Calculated properties

crystal & space group & method & result \\
\hline
ordered Si0.5Ge0.125Sn0.375 & P-43m & BLYP & mean density of states in a window of roughly ±0.2 eV centred on EF 0.037 states/eV per atom; isotropic shear modulus μ (Hill approximation) 37.09 GPa; Hill-averaged Young's modulus 87.35 GPa; elastic stiffness constant C11 82.57 GPa; elastic stiffness constant C12 26.41 GPa; elastic stiffness constant C44 44.69 GPa \\
KNa2TlBr3Cl & Pm & PBEsol & bulk elastic modulus 20 GPa \\